{"compound": "CuNi2InSb", "space_group": "P3m1, No. 156", "method": "MS-PBEl", "volume [Å³/atom]": 15.7}
{"compound": "cubic perovskite BaMoO3", "space_group": "Pm-3m, No. 221", "system": "biaxially strained by +2.4% in the (001) plane", "method": "PBEsol+U", "volume [Å³/atom]": 13.3}